Computed values

LaBiFe2O6 [R32], at 2.5 GPa | RPBE | net magnetic moment μ: 0.6 μB per atom
MnPtNi6 [P4/mmm] | DFT-LDA | net magnetic moment μ: 0.8 μB per atom
MnRhNiSn [F-43m, No. 216] | revPBE | net magnetic moment μ: 1.1 μB per atom [measured: MnRhNiSn (L2_1 Heusler, Fm-3m): saturation moment per atom = 1.01 μB]
Cr2MnSbO6 [R3, No. 146] | r2SCAN meta-GGA | net magnetic moment μ: 1.0 μB per atom
CoAu2In3 [P3m1] | DFT (PBEsol) | net magnetic moment μ: 0.2 μB per atom
Mn4Ni3Pd [Im-3m, No. 229], at 8 GPa | DFT-LDA | net magnetic moment μ: 0.0 μB per atom
scheelite-type YCrO4, biaxial ε_∥ = +2%, (001) plane | SCAN | net magnetic moment μ: 0.2 μB per atom
Fe2Pt [R32, No. 155], fixed Ru2Pt cell | optB86b-vdW | net magnetic moment μ: 1.9 μB per atom